Simulation summary

Calculations on an ordered monolayer of the carboxylic acid C12H24O3 (R-COOH → RCOO* + H*, R = 11-hydroxyundecyl, H* on a surface anion) on adsorbate-free anatase TiO2(101) (2.58 molecules per nm², 1 per cell) with rev-vdW-DF2 (remark: this kind of calculation missed its lab check; such tilts were far too large) yield an inclination of the molecular tails to the surface normal of 64 °.